With HSE06 hybrid DFT, we obtain for SrSc2O4 (Pnma) a calculated minimum direct band gap of 5.15 eV.